Formula & Symmetry & Theory & Volume per atom [Å³ per atom] \\
\hline
Ni$_{3}$S & C2, monoclinic & r2SCAN meta-GGA & 11.7 \\
CaMgCu$_{10}$ & Pmmm, orthorhombic & r2SCAN meta-GGA & 14.1 \\